Simulation summary

isolated slab with 6 metal-atom layers built from bulk ferroelectric Pca21 HfO2 in the (001) orientation, polar along c, each face carrying 3 H2O per 26 Å² cell, with 1 H⁺ fewer on the positive face and 1 more on the negative face by HSE06 on r²SCAN+rVV10 geometries (remark: not checked against measurements) -> E_surf (mean of both faces, relative to the crystal and free H2O at 0 K) -0.4 J/m², energy measured from the monoclinic (P21/c) bulk and a reservoir of free H2O at 0 K -30.4 meV per cation, parent-crystal ΔE vs. bulk monoclinic (P21/c) 72.4 meV per cation